Calculated properties

According to r2SCAN, Ge on Si's site near Si on Ni's site in NiSi2 (space group Fm-3m) (remark: not checked against measurements; the real crystal may never be dilute in its defects) has a formation energy relative to that of Ge on Ni's site of -0.70 eV.